First-principles data

Sr2Ag3AlSn4 in No. 115 was studied in r²SCAN+rVV10+SOC, where its density of states within about 0.4 eV of the Fermi level equals 0.254 states/eV per atom.
Sn substituting for Mg in MgYZn4 in P6/mmm (1 in 6) was studied in r²SCAN+D3(BJ), where its density of states within about 0.4 eV of the Fermi level equals 0.409 states/eV per atom.
The point defect Hg_Ga in Sc3ZnGa2 in No. 123 (1 out of 8) was studied in BEEF-vdW, where its density of states within about 0.4 eV of the Fermi level equals 0.669 states/eV per atom.
Within HSEsol, the neutral point defect Al_Ca in Ca3AuAl3Ge2 in No. 157 (cell size N_atoms = 27) is found to have a density of states within about 0.4 eV of the Fermi level of 0.195 states/eV per atom.
Within AM05, Co2AlSi2 in No. 164 is found to have a density of states within about 0.4 eV of the Fermi level of 0.338 states/eV per atom.
The point defect Au_Co in Ru6CoAg in No. 123 (1 out of 4) was studied in DFT-HSE06, where its density of states within about 0.4 eV of the Fermi level equals 0.862 states/eV per atom.
The point defect Ce_V in L12 VPd3 (1 out of 8) was studied in DFT-PBEsol, where its density of states within about 0.4 eV of the Fermi level equals 1.123 states/eV per atom, its spin polarisation near the Fermi level equals 57.47 %, its net spin moment of the cell equals 8.452 μB and its largest spin moment on one atom equals 1.414 μB.
Within DFT-PBEsol, the neutral point defect H_i in Sr3BiS4 in No. 139 (cell size N_atoms = 32) is found to have a density of states within about 0.4 eV of the Fermi level of 0.143 states/eV per atom.
The neutral point defect Bi_La (site 1 of 3) in La7Bi3N2 in No. 139 (cell size N_atoms = 24) was studied in N12, where its density of states within about 0.4 eV of the Fermi level equals 0.964 states/eV per atom.
A neutral W-on-Ti antisite (6-fold site) in Ti2W2C3 in R3m (28-atom cell) was studied in DFT-r2SCAN, where its density of states within about 0.4 eV of the Fermi level equals 0.368 states/eV per atom.
Within DFT-HSE06, La2AuGe in No. 11 is found to have a density of states within about 0.4 eV of the Fermi level of 0.775 states/eV per atom.
Within DFT-r2SCAN, the neutral point defect Vac_C (site 4 of 6) in VSiC2 in No. 156 (cell size N_atoms = 48) is found to have a density of states within about 0.4 eV of the Fermi level of 0.391 states/eV per atom.